compound & space group & system & functional & Debye temperature derived from elastic moduli [K] \\
\hline
BeZn4STe4 & I-4, #82 & - & GGA-PBEsol & 262.0 \\
Mg2SiGeO6 & C2/m & - & DFT-LDA & 775.7 \\
YZr3 & P-6m2, #187 & - & GGA-PBEsol & 286.2 \\
LiAgSc2Se3Te & P1, #1 & - & GGA-PBEsol & 141.2 \\
Ca2HfZrN4 & P2/m & - & PET-OMat-S (machine-learned potential) & 612.0 \\
Cd3PbS4 & Pm-3m, #221 & - & BLYP & 246.3 \\
Zr3Au6Fe2Co & C2/m & - & r²SCAN & 237.9 \\
ordered MgSe0.75Te0.25 & Cm, #8 & - & GGA-PBEsol & 217.8 \\
Ag2HgSnSe2Te2 & Fmm2, #42 & - & GGA-PBEsol & 152.8 \\
ordered LiAlSe0.5Te1.5 & C2, #5 & - & CAM-B3LYP & 238.8 \\
Cs2ZnSi & Cmcm, #63 & - & GGA-PBEsol & 104.0 \\
Cr2In & I4/mmm, #139 & - & GGA-PBEsol & 442.4 \\
Ba3Mg3Sb2AsH3 & R3, #146 & - & HISS & 274.2 \\
Pt3Cd & P4/mmm, #123 & - & HSE & 247.6 \\
RaSnCl5F & Cm & - & GGA-PBEsol & 153.8 \\
SnSi5 & I-4m2, #119 & - & GGA-PBEsol & 464.3 \\
CdBe3Te4 & Pmm2, #25 & - & GGA-PBEsol & 267.3 \\
MoRh2Zn & P4/mmm & - & HSE & 453.2 \\
ordered Sn0.125Si0.875 & Pmm2, #25 & - & PET-OMAD-S (machine-learned potential) & 440.4 \\
Hf3TiC4 & Pmmm & - & GGA-PBEsol & 591.9 \\
ordered GaP0.25As0.5Sb0.25 & Pmm2, #25 & - & PET-OMAD-S (machine-learned potential) & 303.9 \\
SrMg2AsP & P3m1, #156 & (1,1) superlattice & PET-MAD-S 1.6 (machine-learned potential) & 401.2 \\
CaLa2Zn & P4/mmm, #123 & - & HSE & 209.3 \\
BaCuZnAl & R3m & - & GGA-PBEsol & 246.3 \\